Formula	Space group	System	Method	Lowest optical phonon frequency at Γ (imaginary shown as negative) [cm-1]
FeCo2Ni	P4/mmm, tetragonal	-	DFT (LDA)	203.9
Al2InGaSe6	R3	-	SevenNet-0+D3(BJ) (machine-learned potential)	43.73
Tl2LaLuS4	C2/m, monoclinic	-	MACE-MPA-0 (machine-learned potential)	34.41
SnGe4	R3m, rhombohedral	-	MACE-MPA-0 (machine-learned potential)	37.02
NiAl2	P-3m1, trigonal	-	rev-vdW-DF2	165.7
TeO2	P42/mnm	-	DFT-r2SCAN	-332.7
Mg3CdO4	Pm-3m	on the lattice of Mg3ZnO4	DFT-PBE	132.3
ε-FeSi	P213	-4.5% uniaxial strain along [111], other dimensions held	SevenNet-0 (machine-learned potential)	124.1